[r2SCAN+rVV10] bare Cu(111), tetrakis(dimethylamido)hafnium adsorbed on a full inhibitor layer of 1,2,4-triazole (bound by triazole → C2H2N3* + ½ H2; 5.4 per nm²), less one molecule per cell,, 1.48 nm² cell (remark: a better pose may have been missed; the inhibitors move aside, over an unknown barrier): shortest hafnium–nitrogen distance, from the molecule to an inhibitor = 2.41 angstrom, precursor Hf height relative to the top of the undisturbed layer (highest heavy atom) = 1.4 angstrom, Bader net charge of the adsorbate = 0.67 e